crystal; space group; system; method; volume [Å³ per atom]
BeHg4STe4; Imm2; -; DFT-PBEsol; 30
gamma-sodium metaaluminate; -; -; DFT-r2SCAN; 12
HgIn4Sb4S; R3m; +2% uniaxial strain along [1-100]; DFT-PBEsol; 33
MgZnO2; P-3m1; at 20 GPa; DFT-PBEsol; 9